Simulation summary

r²SCAN+rVV10 run on hydrogen-covered silicon (110) surface, reaction Si2H6(g) + H* → Si2H5* + H2(g) (exchange with a surface group; the molecule's Si atom gives one of its own H atoms to the leaving group, and takes the surface's) at a surface Si atom, lateral cell area of 1.25 nm² finished: Si-Si distance at the transition state (a bond that the reaction forms) = 3.85 Å, Si-H distance at the transition state (a bond that the reaction forms) = 3.05 Å, H-H distance at the transition state (a bond that the reaction forms) = 1.07 Å, Si-H distance at the transition state (a bond that the reaction breaks, shortest of 3) = 1.50 Å, Si-H distance at the transition state (a bond that the reaction breaks, longest of 3) = 1.64 Å, lower bound on the transition state's imaginary frequency = 774 cm-1